{"compound": "Ba2CdPoO6", "space_group": "Fm-3m", "system": "N substituting for O, 1 in 24", "method": "HLE17", "remark": "doubtful: the moment doesn't fit the electron count, so bands are partly filled on this k-mesh", "net spin magnetic moment per cell [μB]": 1.518, "largest local magnetic moment (spin contribution) [μB]": 0.944}
{"compound": "In2CuSe3Cl", "space_group": "P1", "system": "neutral chlorine vacancy, 35-atom cell", "method": "PBEsol", "remark": "doubtful", "net spin magnetic moment per cell [μB]": 0.490, "largest local magnetic moment (spin contribution) [μB]": 0.070}
{"compound": "Ca4PAsBr2", "space_group": "P2/m", "system": "neutral calcium vacancy (next to 1 As, 3 Br and 2 P), 32-atom cell", "method": "HLE16", "net spin magnetic moment per cell [μB]": 2, "largest local magnetic moment (spin contribution) [μB]": 0.331}
{"compound": "magnesium cadmium zinc oxide (MgCdZn4O6)", "space_group": "P3", "system": "neutral zinc vacancy (site 2 of 2), 36-atom cell", "method": "PBEsol+SOC", "net spin magnetic moment per cell [μB]": 1.945, "largest local magnetic moment (spin contribution) [μB]": 0.251, "largest orbital moment magnitude on any atom [μB]": 0.002}
{"compound": "rubidium manganese iodide (RbMnI3)", "space_group": "P-1", "system": "bromine-on-iodine substitution (4-fold site), 1 in 18", "method": "r2SCAN", "net spin magnetic moment per cell [μB]": 0.000, "largest local magnetic moment (spin contribution) [μB]": 4.484}
{"compound": "Rb2VF4", "space_group": "I4/mmm", "system": "Ba substituting for Rb, 1 in 8", "method": "r2SCAN", "remark": "doubtful", "net spin magnetic moment per cell [μB]": 0.016, "largest local magnetic moment (spin contribution) [μB]": 2.429}
{"compound": "Cd3PI3", "space_group": "Pm", "system": "silicon-on-phosphorus substitution, 1 in 4", "method": "PBEsol", "remark": "doubtful: the moment doesn't fit the electron count, so bands are partly filled on this k-mesh", "net spin magnetic moment per cell [μB]": 0.629, "largest local magnetic moment (spin contribution) [μB]": 0.130}
{"compound": "Rb3SbF6", "space_group": "R3", "system": "oxygen-on-fluorine substitution (site 1 of 2), 1 in 24", "method": "PBEsol", "net spin magnetic moment per cell [μB]": 1}
{"compound": "Cu2MoTe4", "space_group": "I-4", "system": "neutral Mo-on-Cu antisite, 35-atom cell", "method": "r²SCAN+rVV10", "net spin magnetic moment per cell [μB]": 1, "largest local magnetic moment (spin contribution) [μB]": 0.675}
{"compound": "magnesium beryllium selenide (MgBeSe2)", "space_group": "Cm", "system": "arsenic-on-selenium substitution (next to 1 Be), 1 in 24", "method": "r²SCAN+D3(BJ)-ATM", "net spin magnetic moment per cell [μB]": 1, "largest local magnetic moment (spin contribution) [μB]": 0.298}
{"compound": "rutile MgF2", "space_group": "P4_2/mnm", "system": "oxygen-on-fluorine substitution, under -1% of biaxial strain in the (001) plane, 1 in 16", "method": "PBEsol", "net spin magnetic moment per cell [μB]": 1, "largest local magnetic moment (spin contribution) [μB]": 0.714}
{"compound": "fergusonite NbLaO4", "space_group": "C2/c", "system": "gallium-on-niobium substitution, 1 in 4", "method": "r2SCAN", "net spin magnetic moment per cell [μB]": 2, "largest local magnetic moment (spin contribution) [μB]": 0.698}
{"compound": "copper rhodium fluoride (CuRhF6)", "space_group": "P-31c", "system": "oxygen-on-fluorine substitution, 8.33% O", "method": "PBEsol", "remark": "doubtful: the cells may be in different spin or electronic states, so their differences needn't come from the stated change", "net spin magnetic moment per cell [μB]": 3, "largest local magnetic moment (spin contribution) [μB]": 0.767}
{"compound": "ScIn5N6", "space_group": "P3m1", "system": "neutral In vacancy (site 4 of 5), 36-atom cell", "method": "r2SCAN", "net spin magnetic moment per cell [μB]": 3, "largest local magnetic moment (spin contribution) [μB]": 0.585}
{"compound": "copper mercury fluoride (CuHgF5)", "space_group": "P-1", "system": "indium-on-mercury substitution, 1 in 4", "method": "v2-sregTM", "net spin magnetic moment per cell [μB]": 1.002, "largest local magnetic moment (spin contribution) [μB]": 1.053}
{"compound": "sodium lanthanum titanium oxide (NaLaTi2O6)", "space_group": "R3", "system": "neutral antisite titanium on the lanthanum sublattice, 40-atom cell", "method": "PBEsol", "remark": "doubtful", "net spin magnetic moment per cell [μB]": 0.316, "largest local magnetic moment (spin contribution) [μB]": 0.031}
{"compound": "calcium aluminum oxide (Ca2Al2O5)", "space_group": "Fmmm", "system": "lead-on-aluminum substitution (4-fold site), 1 in 8", "method": "r²SCAN+rVV10", "net spin magnetic moment per cell [μB]": 1, "largest local magnetic moment (spin contribution) [μB]": 0.228}
{"compound": "rubidium lead bromide (Rb4PbBr6)", "space_group": "R-3c", "system": "selenium-on-bromine substitution, 8.33% Se", "method": "PBEsol", "net spin magnetic moment per cell [μB]": 1, "largest local magnetic moment (spin contribution) [μB]": 0.366}
{"compound": "Hf2TiV2S10", "space_group": "P-3m1", "system": "Fe substituting for V, 1 in 6", "method": "HSE06", "net spin magnetic moment per cell [μB]": 9, "largest local magnetic moment (spin contribution) [μB]": 3.714}
{"compound": "Sc2Mn2O7", "space_group": "Fd-3m", "system": "Ti substituting for Sc, 1 in 8", "method": "PBEsol", "remark": "doubtful: the cell isn't fully relaxed", "net spin magnetic moment per cell [μB]": 23.11, "largest local magnetic moment (spin contribution) [μB]": 2.491}
{"compound": "Sc2FePt intermetallic", "space_group": "Fm-3m", "system": "aluminum-on-iron substitution, 1 in 8", "method": "r2SCAN", "remark": "doubtful", "net spin magnetic moment per cell [μB]": 3.966}
{"compound": "yttrium gallium aluminum nitride (YGaAl6N8)", "space_group": "P-42m", "system": "neutral aluminum vacancy (site 2 of 3), 32-atom cell", "method": "r2SCAN", "net spin magnetic moment per cell [μB]": 3, "largest local magnetic moment (spin contribution) [μB]": 0.525}
{"compound": "Mg2Cd2HgS5", "space_group": "P1", "system": "Cu substituting for Mg (site 2 of 2), 1 in 6", "method": "rMS-RPBEl", "net spin magnetic moment per cell [μB]": 0.998, "largest local magnetic moment (spin contribution) [μB]": 0.408}
{"compound": "C40 CrSi2", "space_group": "P6222", "system": "Sc substituting for Cr, 1 in 9", "method": "LDA", "remark": "doubtful: the moment doesn't fit the electron count, so bands are partly filled on this k-mesh", "net spin magnetic moment per cell [μB]": 0.533, "largest local magnetic moment (spin contribution) [μB]": 0.103}